Calculated properties

Formula  Space group  Theory  Result
Ca2HgZnS4  R3m  r2SCAN meta-GGA  volume 26.6 Å³ per atom
NbNi  Cmcm  HSE06 hybrid DFT  density of electronic states g(E) within roughly 0.2 eV on either side of the Fermi level 0.783 states/eV per atom; average vF 3.329 10⁵ m/s
SrCu2SiS4  I-42m  r²SCAN+D3(BJ)-ATM  min. optical phonon freq. at Γ (imag. as negative) 58.40 cm-1; average electronic part of the relative permittivity 6.386; n∞ (orientational average) 2.527
MnCo5Sb  P4/mmm  MACE-MPA-0 (machine-learned potential)  elastic constant C44 64.34 GPa; Poisson's ratio (Voigt–Reuss–Hill average) 0.311; polycrystalline longitudinal sound velocity 4.881 km/s; polycrystalline shear wave velocity 2.558 km/s; θD from the mean sound velocity 362.1 K